aqueous Mo-O scission with HCl as the etching species (MoO2(OH)-OMoO2OH cluster for MoO3), 3 further explicit waters, etchant at 1 mol/L, its parts already together, a path on which the metal first binds the new group by PBE0-D3(BJ)/SMD//B3LYP-D4 (remark: this method missed its lab check; includes the metal's uptake of water; the metal may hold too few waters; forms with a further bridge, which can be much lower, were left out) -> relative Gibbs energy of the pre-reactive complex (25 °C, separated reactants as zero) 1.8 kJ/mol, ΔG of TS1 for Mo-Cl bond formation at 25 °C with respect to the separate reactants 23.9 kJ/mol, relative free energy of the pre-cleavage intermediate carrying a new non-aqua ligand on the metal (25 °C, sum of isolated reactants set to zero) -9.5 kJ/mol, ΔG‡ of the second TS (Mo–O scission with H transfer, 25 °C) measured from the separated reactants 35.0 kJ/mol, Gibbs energy ΔG of the post-reactive complex relative to the reactants at infinite separation (25 °C) 15.2 kJ/mol
rupture of the Si–N bond of SiH(OH)2-NHSiH3 (a molecular model of silicon nitride) by the HF2⁻ anion together with the NH4⁺ cation in water, 3 further explicit waters, etchant at 1 mol/L, its parts already together, associative path by LC-ωPBE-D3(BJ)/SMD//B3LYP-D4 (remark: this method missed its lab check) -> relative Gibbs energy of the pre-reactive complex (25 °C, separated reactants as zero) 14.0 kJ/mol, ΔG of TS1 for Si-F bond formation at 25 °C with respect to the separate reactants 42.1 kJ/mol, relative free energy ΔG of the adduct IM1 at 25 °C (separated reactants taken as zero) 31.0 kJ/mol, G(TS2) − G(separated reactants) for H transfer at 25 °C 46.9 kJ/mol, Gibbs free energy of the second intermediate (adduct) relative to the separated reactants at 25 °C 2.1 kJ/mol, ΔG(separated reactants → Si-N cleavage TS3) at 25 °C 12.6 kJ/mol
aqueous Si-O bond breaking by two HF etchant molecules in the Si(CH3)2(OH)-OSi(OH)3 cluster model of low-k carbon-doped oxide, 3 further explicit waters, etchant at 1 mol/L, its parts already together, associative path by ωB97M-V/SMD//B3LYP-D4 (remark: this method missed its lab check) -> relative Gibbs energy of the pre-reactive complex (25 °C, separated reactants as zero) 15.9 kJ/mol, ΔG of TS1 for Si-F bond formation at 25 °C with respect to the separate reactants 66.6 kJ/mol, ΔG of the adduct intermediate with respect to the separate reactants at 25 °C 37.7 kJ/mol, ΔG(separated reactants → TS2) for Si–O bond cleavage with 2 transfers of H at 25 °C 63.3 kJ/mol, Gibbs energy ΔG of the post-reactive complex relative to the reactants at infinite separation (25 °C) 14.7 kJ/mol
aqueous oxidation of the Si-Si bond of SiH(NH2)2-SiH3 (a cluster model of silicon-rich nitride) by HO2⁻, 3 further explicit waters, etchant at 1 mol/L, multistep oxidation by ωB97M-V/SMD//B3LYP-D4 (remark: this method missed its lab check) -> relative Gibbs energy of the pre-reactive complex (25 °C, separated reactants as zero) 17.6 kJ/mol, ΔG of TS1 for Si-O bond formation at 25 °C with respect to the separate reactants 28.1 kJ/mol, ΔG of the adduct intermediate with respect to the separate reactants at 25 °C 4.0 kJ/mol, free energy of the second transition state (formation of the Si-O bond with cleavage of the Si-Si and O-O bonds) with respect to the isolated reactants at 25 °C 30.7 kJ/mol, Gibbs energy ΔG of the post-reactive complex relative to the reactants at infinite separation (25 °C) -553.6 kJ/mol
Ti-N scission by NH3 at an oxidized Ti nitride surface (aqueous, cluster model Ti(OH)3-NHTi(OH)3), 3 further explicit waters, etchant at 1 mol/L, a path on which the metal first binds the new group by r2SCAN-D4/SMD//B3LYP-D4 (remark: this method missed its lab check; includes the metal's uptake of water; the metal may hold too few waters; forms with a further bridge, which can be much lower, were left out) -> relative Gibbs energy of the pre-reactive complex (25 °C, separated reactants as zero) -40.9 kJ/mol, ΔG of TS1 for Ti-N bond formation at 25 °C with respect to the separate reactants -10.9 kJ/mol, relative free energy of the pre-cleavage intermediate carrying a new non-aqua ligand on the metal (25 °C, sum of isolated reactants set to zero) -31.4 kJ/mol, Gibbs energy ΔG of the post-reactive complex relative to the reactants at infinite separation (25 °C) -86.1 kJ/mol
the aqueous cleavage of the Si-Si bond of SiH3-SiH3 (a cluster model of silicon) by HF, 1 further explicit water, etchant at 1 mol/L, direct path with no adduct by LC-ωPBE-D3(BJ)/SMD//B3LYP-D4 (remark: this method missed its lab check) -> relative Gibbs energy of the pre-reactive complex (25 °C, separated reactants as zero) 27.0 kJ/mol, Gibbs energy ΔG of the post-reactive complex relative to the reactants at infinite separation (25 °C) -54.2 kJ/mol
Si–N bond-breaking reaction between HF and Si(NH2)2(OH)-NHSiH3 (silicon nitride in the cluster approximation) under aqueous conditions, 4 further explicit waters, etchant at 1 mol/L, associative path by ωB97M-V/C-PCM//B3LYP-D4 (remark: this method missed its lab check) -> relative Gibbs energy of the pre-reactive complex (25 °C, separated reactants as zero) 4.4 kJ/mol, ΔG of TS1 for Si-F bond formation at 25 °C with respect to the separate reactants 20.9 kJ/mol, relative free energy ΔG of the adduct IM1 at 25 °C (separated reactants taken as zero) -38.8 kJ/mol, G(TS2) − G(separated reactants) for H transfer at 25 °C 19.3 kJ/mol, Gibbs free energy of the second intermediate (adduct) relative to the separated reactants at 25 °C 12.1 kJ/mol, G(TS3, 2 H transfers) − ΣG(isolated reactants) at 25 °C 18.3 kJ/mol
oxidation of the Si–Si bond in the silicon cluster model SiH2(SiH3)-SiH3 by HO2⁻ in aqueous solution, 1 further explicit water, etchant at 1 mol/L, multistep oxidation by ωB97M-V/SMD//B3LYP-D4 (remark: this method missed its lab check; with so few waters the separated reactants lie too high, so the etchant seems too reactive) -> relative Gibbs energy of the pre-reactive complex (25 °C, separated reactants as zero) 23.7 kJ/mol, ΔG of TS1 for Si-O bond formation at 25 °C with respect to the separate reactants 26.5 kJ/mol, Gibbs energy change on forming the intermediate (bond not yet broken) from the isolated reactants at 25 °C 8.4 kJ/mol, free energy of the second transition state (formation of the Si-O bond with cleavage of the Si-Si and O-O bonds) with respect to the isolated reactants at 25 °C 36.5 kJ/mol, Gibbs energy ΔG of the post-reactive complex relative to the reactants at infinite separation (25 °C) -498.1 kJ/mol
Si-C cleavage by HF(aq) in SiF3-CH2Si(OH)3 (cluster model for SiC or SiCO), 3 further explicit waters, etchant at 1 mol/L, associative path by PBE0-D3(BJ)/SMD//B3LYP-D4 (remark: this method missed its lab check) -> relative Gibbs energy of the pre-reactive complex (25 °C, separated reactants as zero) 16.6 kJ/mol, activation free energy ΔG‡ from the isolated reactants to TS1 at 25 °C (H transfer with formation of the Si-F bond) 32.9 kJ/mol, ΔG of the adduct intermediate with respect to the separate reactants at 25 °C 13.5 kJ/mol, free energy of the second transition state with respect to the isolated reactants, Si–O bond making, Si–C bond breaking and H transfer, 25 °C 131.5 kJ/mol, Gibbs energy ΔG of the post-reactive complex relative to the reactants at infinite separation (25 °C) -70.8 kJ/mol
the aqueous cleavage of the In-O bond of InF2(H2O)-OIn(OH)2(H2O) (a cluster model of In2O3) by HF2⁻, 3 further explicit waters, etchant at 1 mol/L, a path on which the metal first binds the new group by PBE0-D3(BJ)/SMD//B3LYP-D4 (remark: this method missed its lab check; includes the metal's uptake of water; the metal may hold too few waters; forms with a further bridge, which can be much lower, were left out) -> relative Gibbs energy of the pre-reactive complex (25 °C, separated reactants as zero) -66.9 kJ/mol, ΔG of TS1 for In-F bond formation at 25 °C with respect to the separate reactants -27.5 kJ/mol, free energy of intermediate 3 with respect to the isolated reactants at 25 °C (bond not yet cleaved, metal bearing a new group other than water) -42.3 kJ/mol
the aqueous cleavage of the Si-B bond of SiF3-BH3⁻ (a cluster model of boron-doped silicon) by water, 3 further explicit waters, in pure water, associative path by r2SCAN-D4/SMD//B3LYP-D4 (remark: this method missed its lab check) -> relative Gibbs energy of the pre-reactive complex (25 °C, separated reactants as zero) 22.1 kJ/mol, free energy of activation from the separated reactants to the first transition state at 25 °C (Si–O bond formation with 2 hydrogen transfers) 105.9 kJ/mol, relative free energy ΔG of the adduct IM1 at 25 °C (separated reactants taken as zero) 89.2 kJ/mol, G(TS2) − G(separated reactants) for H transfer at 25 °C 122.7 kJ/mol, Gibbs free energy of the second intermediate (adduct) relative to the separated reactants at 25 °C -6.4 kJ/mol, ΔG(separated reactants → Si-B cleavage TS3) at 25 °C 13.8 kJ/mol
aqueous etch step in which F⁻ breaks the Si-O bond of Si(OH)3-OH, 2 further explicit waters, etchant at 1 mol/L, associative path by ωB97M-V/C-PCM//B3LYP-D4 (remark: this method missed its lab check) -> relative Gibbs energy of the pre-reactive complex (25 °C, separated reactants as zero) -7.9 kJ/mol, ΔG of TS1 for Si-F bond formation at 25 °C with respect to the separate reactants 21.6 kJ/mol, ΔG of the adduct intermediate with respect to the separate reactants at 25 °C 9.8 kJ/mol, ΔG‡ of the second TS (Si–O scission with H transfer, 25 °C) measured from the separated reactants 54.6 kJ/mol, Gibbs energy ΔG of the post-reactive complex relative to the reactants at infinite separation (25 °C) 10.1 kJ/mol
aqueous-phase scission of the Si-O linkage by HF in the Si(CH3)(OH)2-OSiH3 cluster representing a low-κ SiCOH dielectric, 6 further explicit waters, etchant at 1 mol/L, associative path by ωB97M-V/C-PCM//B3LYP-D4 (remark: this method missed its lab check) -> relative Gibbs energy of the pre-reactive complex (25 °C, separated reactants as zero) 24.2 kJ/mol, ΔG of TS1 for Si-F bond formation at 25 °C with respect to the separate reactants 68.0 kJ/mol, ΔG of the adduct intermediate with respect to the separate reactants at 25 °C 57.2 kJ/mol, ΔG‡ of the second TS (Si–O scission with H transfer, 25 °C) measured from the separated reactants 60.6 kJ/mol, Gibbs energy ΔG of the post-reactive complex relative to the reactants at infinite separation (25 °C) 12.7 kJ/mol
NH3-assisted H2O2 oxidation of the Si-Si bond of the Si model cluster SiH2F-SiH3 in aqueous solution, 3 further explicit waters, etchant at 1 mol/L, its parts already together, multistep oxidation by ωB97M-V/C-PCM//B3LYP-D4 (remark: this method missed its lab check) -> relative Gibbs energy of the pre-reactive complex (25 °C, separated reactants as zero) 21.0 kJ/mol, free energy of activation from the separated reactants to the first transition state at 25 °C (Si–O bond formation with 2 hydrogen transfers) 34.9 kJ/mol, ΔG of the adduct intermediate with respect to the separate reactants at 25 °C 4.2 kJ/mol, Gibbs free energy change from the separate reactants to transition state 2 (Si–O bond formation, Si–Si and O–O bond rupture, H transfer) at 25 °C 39.9 kJ/mol, Gibbs energy ΔG of the post-reactive complex relative to the reactants at infinite separation (25 °C) -527.4 kJ/mol
Ge–O bond cleavage in Ge(OH)3-OSiH3 (a cluster model of SiGe oxide) by aqueous OH⁻, 4 further explicit waters, etchant at 1 mol/L, associative path by LC-ωPBE-D3(BJ)/SMD//B3LYP-D4 (remark: this method missed its lab check) -> relative Gibbs energy of the pre-reactive complex (25 °C, separated reactants as zero) -3.4 kJ/mol, ΔG of TS1 for Ge-O bond formation at 25 °C with respect to the separate reactants 22.4 kJ/mol, relative free energy ΔG of the adduct IM1 at 25 °C (separated reactants taken as zero) 16.8 kJ/mol, Gibbs free energy of the second intermediate (adduct) relative to the separated reactants at 25 °C -18.8 kJ/mol, ΔG(separated reactants → Ge-O cleavage TS3) at 25 °C 8.3 kJ/mol, Gibbs energy ΔG of the post-reactive complex relative to the reactants at infinite separation (25 °C) -16.9 kJ/mol
H2O2-mediated oxidation of the silicon model compound Si(SiH3)3–H at the Si–H bond in aqueous solution, 4 further explicit waters, etchant at 1 mol/L, multistep oxidation by r2SCAN-D4/SMD//B3LYP-D4 (remark: this method missed its lab check) -> relative Gibbs energy of the pre-reactive complex (25 °C, separated reactants as zero) 29.7 kJ/mol, activation free energy ΔG‡ from the isolated reactants to TS1 at 25 °C (H transfer with formation of the Si-O bond) 96.6 kJ/mol, ΔG of the adduct intermediate with respect to the separate reactants at 25 °C 92.6 kJ/mol, free energy of the second transition state (formation of the H-O bond with cleavage of the Si-H and O-O bonds) with respect to the isolated reactants at 25 °C 102.9 kJ/mol, Gibbs energy ΔG of the post-reactive complex relative to the reactants at infinite separation (25 °C) -375.8 kJ/mol
Ge-Si bond oxidation by H2O2 + HF in water (SiGe, cluster model GeH3-SiH3), 3 further explicit waters, etchant at 1 mol/L, its parts already together, multistep oxidation by PBE0-D3(BJ)/SMD//B3LYP-D4 (remark: this method missed its lab check) -> relative Gibbs energy of the pre-reactive complex (25 °C, separated reactants as zero) 22.0 kJ/mol, Gibbs energy change on forming the intermediate (bond not yet broken) from the isolated reactants at 25 °C 103.4 kJ/mol, Gibbs energy of the second transition state relative to the separated reactants (Ge-O forms, Ge-Si breaks, O-O breaks and 2 H transfers, 25 °C) 113.6 kJ/mol, Gibbs energy ΔG of the post-reactive complex relative to the reactants at infinite separation (25 °C) -394.9 kJ/mol
aqueous Sn-O scission with H3PO4 as the etching species (Sn(OH)2F-OSn(OH)3 cluster for SnO2), 3 further explicit waters, etchant at 1 mol/L, a path on which the metal first binds the new group by ωB97M-V/SMD//B3LYP-D4 (remark: this method missed its lab check; includes the metal's uptake of water; the metal may hold too few waters; forms with a further bridge, which can be much lower, were left out) -> relative Gibbs energy of the pre-reactive complex (25 °C, separated reactants as zero) -92.6 kJ/mol, activation free energy ΔG‡ from the isolated reactants to TS1 at 25 °C (H transfer with formation of the Sn-O bond) -87.7 kJ/mol, relative free energy of the pre-cleavage intermediate carrying a new non-aqua ligand on the metal (25 °C, sum of isolated reactants set to zero) -138.8 kJ/mol, Gibbs energy ΔG of the post-reactive complex relative to the reactants at infinite separation (25 °C) -103.0 kJ/mol
hydrolysis of the Si-Si bond in SiF3-SiH2OH (a cluster model of silicon) in aqueous solution, 3 further explicit waters, in pure water, associative path by DLPNO-CCSD(T)/CBS//B3LYP-D4 plus ωB97M-V/SMD solvation (remark: this method missed its lab check) -> relative Gibbs energy of the pre-reactive complex (25 °C, separated reactants as zero) 18.7 kJ/mol, activation free energy ΔG‡ from the isolated reactants to TS1 at 25 °C (H transfer with formation of the Si-O bond) 47.8 kJ/mol, relative free energy ΔG of the adduct IM1 at 25 °C (separated reactants taken as zero) 21.6 kJ/mol, ΔG(TS2, Si–Si cleavage) vs. separated reactants at 25 °C 99.4 kJ/mol, free energy of intermediate 2, with the bond cleaved and a new group on the centre, relative to the isolated reactants at 25 °C 72.9 kJ/mol, G(TS3, 2 H transfers) − ΣG(isolated reactants) at 25 °C 92.4 kJ/mol
Ge-Ge bond-breaking step in germanium etching by aqueous F⁻ (cluster model Ge(GeH3)(OH)2-GeH3), no further explicit waters, etchant at 1 mol/L, associative path by r2SCAN-D4/SMD//B3LYP-D4 (remark: this method missed its lab check; with so few waters the separated reactants lie too high, so the etchant seems too reactive) -> relative Gibbs energy of the pre-reactive complex (25 °C, separated reactants as zero) -32.7 kJ/mol, ΔG of TS1 for Ge-F bond formation at 25 °C with respect to the separate reactants -18.0 kJ/mol, relative free energy ΔG of the adduct IM1 at 25 °C (separated reactants taken as zero) -34.4 kJ/mol, ΔG(TS2, Ge–Ge cleavage) vs. separated reactants at 25 °C 13.4 kJ/mol, free energy of intermediate 2, with the bond cleaved and a new group on the centre, relative to the isolated reactants at 25 °C 6.2 kJ/mol, ΔG(separated reactants → H-transfer TS3) at 25 °C 22.7 kJ/mol
the aqueous oxidation of the Si-C bond of Si(OH)F2-CH3 (a cluster model of a low-k organosilicate) by H2O2 with F⁻, 3 further explicit waters, etchant at 1 mol/L, its parts already together, multistep oxidation by LC-ωPBE-D3(BJ)/SMD//B3LYP-D4 (remark: this method missed its lab check) -> relative Gibbs energy of the pre-reactive complex (25 °C, separated reactants as zero) 10.7 kJ/mol, activation free energy ΔG‡ from the isolated reactants to TS1 at 25 °C (H transfer with formation of the Si-O bond) 39.2 kJ/mol, ΔG of the adduct intermediate with respect to the separate reactants at 25 °C 33.5 kJ/mol, free-energy barrier height of TS2 vs. free reactants (C–O made, Si–C and O–O broken, H transferred), 25 °C 152.5 kJ/mol, Gibbs energy ΔG of the post-reactive complex relative to the reactants at infinite separation (25 °C) -329.9 kJ/mol
SiH3-SiH3 + F⁻ in water, Si-Si bond cleavage (cluster model of silicon), 6 further explicit waters, etchant at 1 mol/L, associative path by PBE0-D3(BJ)/SMD//B3LYP-D4 (remark: this method missed its lab check) -> relative Gibbs energy of the pre-reactive complex (25 °C, separated reactants as zero) 22.1 kJ/mol, ΔG of TS1 for Si-F bond formation at 25 °C with respect to the separate reactants 60.9 kJ/mol, relative free energy ΔG of the adduct IM1 at 25 °C (separated reactants taken as zero) 52.9 kJ/mol, free energy of intermediate 2, with the bond cleaved and a new group on the centre, relative to the isolated reactants at 25 °C 89.2 kJ/mol, Gibbs free energy change ΔG from the free reactants to the 3rd intermediate (bond broken, central atom bearing a new group) at 25 °C 86.3 kJ/mol, Gibbs energy ΔG of the post-reactive complex relative to the reactants at infinite separation (25 °C) -24.6 kJ/mol
Ge-Si bond oxidation in an aqueous medium with H2O2 as the oxidizing agent (SiGe represented by a GeH2(SiH3)-SiH3 cluster), 2 further explicit waters, etchant at 1 mol/L, multistep oxidation by PBE0-D3(BJ)/SMD//B3LYP-D4 (remark: this method missed its lab check) -> relative Gibbs energy of the pre-reactive complex (25 °C, separated reactants as zero) 25.2 kJ/mol, Gibbs energy change on forming the intermediate (bond not yet broken) from the isolated reactants at 25 °C 117.2 kJ/mol, Gibbs energy of the second transition state relative to the separated reactants (Ge-O forms, Ge-Si breaks, O-O breaks and H transfer, 25 °C) 125.9 kJ/mol, Gibbs energy ΔG of the post-reactive complex relative to the reactants at infinite separation (25 °C) -379.9 kJ/mol
wet-etch step in which aqueous F⁻ breaks the Sn-O bond of the SnO cluster model Sn(OH)-OSnOH, 3 further explicit waters, etchant at 1 mol/L, a path on which the metal first binds the new group by ωB97M-V/SMD//B3LYP-D4 (remark: this method missed its lab check; includes the metal's uptake of water; the metal may hold too few waters; forms with a further bridge, which can be much lower, were left out) -> relative Gibbs energy of the pre-reactive complex (25 °C, separated reactants as zero) -53.1 kJ/mol, ΔG of TS1 for Sn-F bond formation at 25 °C with respect to the separate reactants -32.1 kJ/mol, relative free energy of the pre-cleavage intermediate carrying a new non-aqua ligand on the metal (25 °C, sum of isolated reactants set to zero) -79.4 kJ/mol, G_rel(TS2) at 25 °C (Sn–O bond rupture, isolated reactants = 0) -49.2 kJ/mol, Gibbs energy ΔG of the post-reactive complex relative to the reactants at infinite separation (25 °C) -56.3 kJ/mol